Computed values

formula, symmetry, system, theory, remark, result, experiment
ordered Ga0.5Al0.5N, "R-3m, no. 166", -, LDA, -, average volume per atom 8.7 Å³ per atom, -
diamond (carbon), -, "under uniaxial strain of -1.5% in the [110] direction, other dimensions fixed", PBEsol, -, computed electronic band gap 3.92 eV, "unstrained C (diamond, Fd-3m): band gap 5.5 eV (298 K)"
Mg5PbS3Se3, "Cm, no. 8", external pressure of 4 GPa, LDA, -, average volume per atom 22.9 Å³ per atom, -
ordered SnS0.5Se1.5, "P2/m, no. 10", under biaxial strain of +3.6% in the (001) plane, PBE+D3(BJ), -, cell length a 6.808 angstrom; cell parameter along the b axis 3.937 angstrom; cell parameter along the c axis 11.39 angstrom; mass density 5.510 g/cm^3; average distance from each atom to its closest neighbor 2.722 angstrom; shortest Se–X distance (X in the first shell) 2.751 angstrom, -
GaAl2, I4/mmm, -, SCAN, "doubtful: the k-mesh, or the interpolation on it, may be too coarse", DOS near EF (about ±0.2 eV) 0.331 states/eV per atom; mean Fermi velocity ⟨vF⟩ 13.79 10⁵ m/s, -
CaMg2PBi, "P3m1, no. 156", -, PBEsol, -, average volume per atom 25.1 Å³ per atom, -
HgCdC2S6, "R-3, no. 148", -, PET-OMat-S (machine-learned potential), -, elastic constant C11 62.31 GPa; elastic constant C12 48.43 GPa; elastic constant C13 30.01 GPa; elastic constant C33 38.09 GPa; elastic constant C44 -10.94 GPa, -
fluorite-type cobalt disilicide, -, under biaxial strain of -3% in the (001) plane, SevenNet-0 (machine-learned potential), -, strain-induced change in total energy 2.341 meV atom⁻¹; average of the two in-plane principal stresses (tension taken as positive) -1.103 GPa, -